DFT-HSE06 run on FrCuO2 (100) [Cmcm, no. 63], 8.2 Å thick finished: electron affinity (EA) = 2.1 eV
HISS run on Ca3InN3 (001) [Cmcm, no. 63], 5.0 Å thick finished: ionization energy = 4.2 eV
DFT-PBEsol run on SrNiGe2 (100) [Cmmm, no. 65], 10.3 Å thick finished: density of electronic states g(E) within roughly 0.2 eV on either side of the Fermi level = 0.589 states/eV per atom
MS1 run on Ta3W [P4/mmm, no. 123], neutral V_Ta center (next to 8 Ta), supercell size: 32 atoms finished: density of electronic states g(E) within roughly 0.4 eV on either side of the Fermi level = 1.013 states/eV per atom
DFT-HSE06 run on GeSi3 (001) [Pmmn, no. 59], d_slab = 16.4 Å, hydrogen termination finished: electron affinity (EA) = 3.6 eV
DFT-r2SCAN run on Rh5Zn4Si [P4/mmm, no. 123] finished: formation energy per atom = -0.6 eV atom⁻¹
optB88-vdW run on AsS2 [C2, no. 5], 2D form, 2 monolayers (remark: doubtful: the cells may differ in a second way, such as a distortion that only some of them made, so their differences needn't come from the stated change) finished: electron affinity (EA) = 3.7 eV
MACE-MPA-0 (machine-learned potential) run on Y2C3N6 [C2/m] finished: V/N = 13 Å³/atom
DFT-HSE06 run on K2HTiF7 [P21/m, no. 11] finished: a = 6.159 Å, cell parameter along the b axis = 6.027 Å, c-axis length = 9.240 Å
DFT-PBEsol run on GaAl2As2Sb [Imm2, no. 44] finished: shear sound speed (polycrystalline) = 2.869 km s⁻¹, ΘD (elastic) = 325.8 K
DFT-r2SCAN run on La5P4Sb [C2/m, no. 12], neutral V_La center (next to 6 P), 30-site supercell, all Δμ = 0 relative to the elemental phases finished: formation energy = 7.5 eV
mBEEF run on Zr4AuN3 [P63/mmc], neutral Au vacancy, 48-atom cell, from the pure elements (remark: doubtful: it includes the strain energy of another functional's geometry) finished: formation energy = 2.0 eV
BLYP run on MoRh2 [P21/m, no. 11] finished: density of electronic states g(E) within roughly 0.4 eV on either side of the Fermi level = 0.810 states/eV per atom
DFT-HSE06 run on LaZnSbS [R-3m, no. 166], Te_Sb center, site fraction 1/8 finished: calculated largest Eg near the Fermi energy = 0.267 eV, calculated highest occupied to lowest unoccupied eigenvalue gap = 0.000 eV
DFT-r2SCAN run on CrSnO2 [P63/mmc] finished: spin polarisation near the Fermi level = 9.19 %, largest local spin magnetic moment μ_spin = 2.628 μB
DFT-HSE06 run on ZrTi2Pt9 [P4/mmm], neutral Pt vacancy (site 4 of 4), 24-atom cell (remark: doubtful: the average over energy may be far from the value at the Fermi level itself, and can even change the other way) finished: density of electronic states g(E) within roughly 0.4 eV on either side of the Fermi level = 0.288 states/eV per atom
DFT (LDA) run on Ti5Se4 (001) [I4/m, no. 87], 6.9 Å thick (remark: doubtful: it includes the strain energy of another functional's geometry) finished: specific surface energy = 1.7 J/m²
DFT (LDA) run on Mg2AgAlTe4 [I-42m, no. 121] finished: calculated largest Eg near the Fermi energy = 1.674 eV, calculated highest occupied to lowest unoccupied eigenvalue gap = 1.674 eV
PBEsol+DMFT run on Zr2Ni2Sb, (100) thin film, thickness ≈ 10 Å, indices referred to the ordered cell, Cu substituted for the outermost Ni finished: highest long-lived on-site d-electron moment in the paramagnetic (PM) phase = 0.035 μB, instantaneous d-shell moment (maximum over sites) = 1.033 μB, mass enhancement m*/m = 1.046
optPBE-vdW run on CmCl3 (0001) [P63/m, no. 176], 10.3 Å thick (remark: doubtful: it includes the strain energy of another functional's geometry) finished: specific surface energy = 0.5 J/m²
DFT-r2SCAN run on BaCu2Al [Pmmn], (010) surface, 3.5 Å film finished: average distance from each atom to its closest neighbor = 2.590 Å, distance between the top and bottom atomic planes of the slab = 2.329 Å, minimum distance between any two atoms = 2.329 Å
DFT (LDA) run on delafossite copper aluminum oxide [R-3m, no. 166], Pt_Al center, site fraction 1/16 finished: calculated largest Eg near the Fermi energy = 1.285 eV, calculated highest occupied to lowest unoccupied eigenvalue gap = 0.000 eV
PET-MAD-S 1.6+D3(BJ) (machine-learned potential) run on MgCd2S3 [P-3m1] finished: formation energy per atom = -1.1 eV atom⁻¹
DFT-HSE06 run on CuGeAsS [R3m], P substituting for As, 25% P finished: density of electronic states g(E) within roughly 0.4 eV on either side of the Fermi level = 0.022 states/eV per atom